We ran HSE06+D3 on COSe (R3m) (at the lattice parameters of COS) and found that its single-crystal elastic constant C33 is 44.03 GPa, its single-crystal elastic constant C44 is 2.32 GPa and its Voigt-Reuss-Hill Poisson ratio ν_VRH is 0.289.
We ran PBEsol on TiMo5Al2 (P-4m2) and found that its single-crystal elastic constant C33 is 398.6 GPa, its single-crystal elastic constant C44 is 97.66 GPa, its Voigt-Reuss-Hill Poisson ratio ν_VRH is 0.276, its isotropic aggregate V_P is 6.798 km s⁻¹, its aggregate shear-wave velocity V_S is 3.783 km s⁻¹ and its Debye temperature from elastic constants is 508.8 K.